We ran r2SCAN on tetragonal Cu2ZrHfSi4 (P4mm, no. 99) (remark: doubtful) and found that its density of states within about 0.4 eV of the Fermi energy is 0.333 states/eV per atom.

When the Au(Ru) defect in cubic RuMoWTa (F-43m, no. 216) (1 in 8) is calculated with optB88-vdW, the density of states within about 0.4 eV of the Fermi energy is 0.766 states/eV per atom.

When rhombohedral HfTiCN (R3m, no. 160) is calculated with LDA, the density of states within about 0.4 eV of the Fermi energy is 0.280 states/eV per atom.

When the Si(As) defect in rock-salt YAs (1 in 16) is calculated with PBEsol, the density of states within about 0.4 eV of the Fermi energy is 0.222 states/eV per atom.

We ran LDA on the N(C) defect in rock-salt TiC (Fm-3m, no. 225) (1 in 16) and found that its density of states within about 0.4 eV of the Fermi energy is 0.176 states/eV per atom.

We ran r2SCAN+rVV10 on orthorhombic SnV2NbO8 (Immm, no. 71) and found that its density of states within about 0.4 eV of the Fermi energy is 0.312 states/eV per atom, its spin polarisation of the electronic states near the Fermi level is 98.66 % and its maximum spin magnetic moment on a single atom is 1.438 μB.

We ran PBE on orthorhombic Ni3CoSi8 (Cmmm, no. 65) and found that its density of states within about 0.4 eV of the Fermi energy is 0.207 states/eV per atom.

We ran r2SCAN on trigonal MoTaCN (P3m1, no. 156) and found that its density of states within about 0.4 eV of the Fermi energy is 0.302 states/eV per atom.